According to PET-OMat-S (machine-learned potential), tetragonal MoCoSi [P4/nmm, #129] has a lowest optical phonon at the zone centre (negative if imaginary) of 156.1 cm⁻¹. At the PET-MAD-S 1.6 (machine-learned potential) level, tetragonal In$_{4}$Ga$_{2}$N$_{3}$As$_{3}$ [P-4m2, #115] shows a lowest optical phonon at the zone centre (negative if imaginary) of 37.62 cm⁻¹. According to DFT-PBEsol, tetragonal YAg$_{2}$Pb$_{2}$ [I4/mmm, #139] has a lowest optical phonon at the zone centre (negative if imaginary) of 21.04 cm⁻¹. At the DFT-PBEsol level, monoclinic ordered Cd$_{0.5}$Hg$_{0.5}$S$_{0.75}$Se$_{0.25}$ [Pm, #6] shows a lowest optical phonon at the zone centre (negative if imaginary) of 24.08 cm⁻¹. According to r2SCAN+D3(BJ), C4H11NO2Te [Pmn21] (at 3 GPa) has a lowest optical phonon at the zone centre (negative if imaginary) of 63.27 cm⁻¹. At the DFT-PBEsol level, orthorhombic Eu$_{2}$PtCuAl$_{4}$ [Amm2, #38] shows a lowest optical phonon at the zone centre (negative if imaginary) of 82.38 cm⁻¹. According to PET-OMat-S (machine-learned potential), Ru4LiGaGe2 [P4/mmm] has a lowest optical phonon at the zone centre (negative if imaginary) of 68.20 cm⁻¹. According to SevenNet-l3i5 (machine-learned potential), tetragonal UCo$_{2}$Ge$_{2}$ [I4/mmm, #139] has a lowest optical phonon at the zone centre (negative if imaginary) of 59.41 cm⁻¹.